Calculated properties

crystal & space group & system & method & near-Fermi-level density of states (DOS, window half-width ≈ 0.2 eV) [states/eV per atom] \\
\hline
Sc$_5$Ru$_4$Rh(110) surface & P4/mmm & 4.5 Å thin film & HISS & 0.487 \\